formula & symmetry & theory & volume per atom [Å3/atom] \\
\hline
strontium bismuth titanate & #36 & r2SCAN+rVV10 & 13 \\
Hg2CdSe3 & Cc & HSE06 hybrid DFT & 29 \\
InAsO3 & #160 & r2SCAN meta-GGA & 16 \\
LiSc2Pt2 & #127 & r2SCAN meta-GGA & 19 \\